Task: estimate the r²SCAN+rVV10 result for PtGeSe (space group Pca21).
Answer: bulk modulus 140 GPa